Crystal	Space group	Method	Remark	Energy of mixing from Cu4ZnGa and Cu4ZnGe in the C2/m structure [meV/atom]
Cu8Zn2GaGe	P-1	r2SCAN	doubtful: it includes the strain energy of another functional's geometry	-0.297